Formula  Symmetry  Case  Functional  Remark  Result
GaAl₅As₃Sb₃  No. 6  neutral antimony-site vacancy (site 3 of 3), 24-atom simulation cell  GGA-PBEsol  -  calculated HOMO-LUMO gap 0.000 eV
TaIrO₄  No. 12  neutral iridium-on-tantalum antisite, 48-atom simulation cell  HSE06  -  calculated HOMO-LUMO gap 0.704 eV; cell spin magnetic moment 2 μ_B; largest local magnetic moment (spin contribution) 0.434 μ_B
CsFeMo₂O₈  No. 147  neutral cesium self-interstitial, 36-atom simulation cell  GGA-PBEsol  not the ground state  calculated HOMO-LUMO gap 0.000 eV
In2Ga2AsSb3  P3m1  Se substituting for As, 1 in 4  HSE06  -  calculated HOMO-LUMO gap 0.000 eV